Simulation summary

| Crystal | Space group | Case | Method | Remark | Result |
|---|---|---|---|---|---|
| InTe | - | neutral tellurium monovacancy (V(Te)) in a sheet, 36-atom cell, In-rich growth conditions | DFT (LDA) | doubtful: it includes the strain energy of another functional's geometry | defect formation enthalpy ΔHf 1.9 eV |
| HfSiC₂ | P4̄m2, tetragonal | - | rev-vdW-DF2 | - | computed energy gap between occupied and unoccupied states 0.000 eV |
| (100) Cr₇V surface | I4/mmm, tetragonal | 8.0 Å thick layer | DFT-PBEsol | - | density of states N(E) averaged over approximately EF ± 0.2 eV 0.946 states/eV per atom |
| Al₆PAs₃Sb₂ | Pm, monoclinic | neutral arsenic monovacancy (V(As)) (site 2 of 3), 24-atom simulation cell | DFT-HSE06 | doubtful: a missing or small moment may come from starting with too little spin, or none | computed energy gap between occupied and unoccupied states 0.000 eV; net spin magnetisation per cell 0.000 μ_B; largest atomic spin magnetic moment 0.000 μ_B |
| SnZn₈Cu₄ | C2/m, monoclinic | - | DFT-PBEsol | - | density of states N(E) averaged over approximately EF ± 0.4 eV 0.294 states/eV per atom |
| (311) Ni₂B surface | Fm3̄m, cubic | 8.7 Å thick layer | DFT-r2SCAN | - | surface energy σ 2.7 J/m2 |
| Zr6GeSb2 | P-62m | (10-10) surface, 6.5 Å film | DFT-r2SCAN | - | density of states N(E) averaged over approximately EF ± 0.2 eV 0.961 states/eV per atom |
| ilmenite-type ZnGeO3 | R-3 | Pt substituting for Ge, 1 in 8 | DFT-r2SCAN | - | lattice constant a 5.001 angstrom; unit-cell edge length c 13.84 angstrom; average bond length at the dopant site (6 nearest neighbors) 2.006 angstrom; relative variation of the volume per atom 1.339 % |